CoNi₂Ir₈ in #12 was studied in DFT-r2SCAN, where its mean atomic volume equals 13.4 A^3/atom.